1. Ni-for-Si substitution at the (112)[1-10] symmetric tilt grain boundary in WSi2 with the C11b structure, most stable site, one solute atom per 0.82 nm²: DFT (r2SCAN) shortest Ni–Si interatomic distance involving the solute 2.16 angstrom, shortest Ni–W interatomic distance involving the solute 2.57 angstrom, Bader charge of the Ni solute -0.84 e, Hirshfeld-partitioned magnetic moment of solute Ni 0.00 μB, nickel solute atomic volume from Voronoi analysis 13.7 Å3